DFT results

DFT-HSE06 gives a (110)-oriented eta-Mn3N2 surface (4.0 Å film) (remark: not the ground state) a D(E) averaged from about 0.2 eV below to about 0.2 eV above EF of 0.208 states/eV per atom, a spin polarisation near the Fermi level of 99.99 % and a maximum local spin moment of 3.946 μ_B.
DFT-PBEsol gives a (010)-oriented monoclinic La3PSe2 surface (C2/m) (19.1 Å film) a D(E) averaged from about 0.2 eV below to about 0.2 eV above EF of 0.488 states/eV per atom.
r2SCAN+D3(BJ) gives a (0001)-oriented trigonal W3V4Ti2 surface (P-3m1) (8.0 Å film) a D(E) averaged from about 0.2 eV below to about 0.2 eV above EF of 1.218 states/eV per atom.
DFT-r2SCAN gives the (010) surface of Fe5Zn (Cmmm) (5.9 Å film) a D(E) averaged from about 0.2 eV below to about 0.2 eV above EF of 0.745 states/eV per atom, a spin polarisation near the Fermi level of -64.93 % and a maximum local spin moment of 2.912 μ_B.
HSE12s gives a (110)-oriented cubic InNiRuZr surface (F-43m) (6.7 Å film) a D(E) averaged from about 0.2 eV below to about 0.2 eV above EF of 0.622 states/eV per atom.
DFT-r2SCAN predicts that tetragonal Sc2YSb3 (I4/mmm) has a D(E) averaged from about 0.2 eV below to about 0.2 eV above EF of 0.130 states/eV per atom.
DFT-HSE06 predicts that a (110)-oriented cubic PdPtSc2 surface (Fm-3m) (11.5 Å film) has a D(E) averaged from about 0.2 eV below to about 0.2 eV above EF of 0.485 states/eV per atom.
r2SCAN+SOC gives a (010)-oriented monoclinic InPt2SrSb surface (P21/m) (4.5 Å film) a D(E) averaged from about 0.2 eV below to about 0.2 eV above EF of 0.452 states/eV per atom.
DFT-r2SCAN predicts that a (110)-oriented cubic SnRuMn2 surface (F-43m) (8.6 Å film) has a D(E) averaged from about 0.2 eV below to about 0.2 eV above EF of 0.463 states/eV per atom, a spin polarisation near the Fermi level of 56.10 % and a maximum local spin moment of 3.841 μ_B.
DFT-r2SCAN gives Rh4PdAl5 (P4/mmm) a D(E) averaged from about 0.2 eV below to about 0.2 eV above EF of 0.246 states/eV per atom.
DFT-PBEsol predicts that a (100)-oriented tetragonal Co2ScBSi surface (I4mm) (3.6 Å film) has a D(E) averaged from about 0.2 eV below to about 0.2 eV above EF of 0.588 states/eV per atom.
BEEF-vdW gives a (100)-oriented orthorhombic Ti5Si surface (Cmmm) (3.9 Å film) a D(E) averaged from about 0.2 eV below to about 0.2 eV above EF of 1.534 states/eV per atom.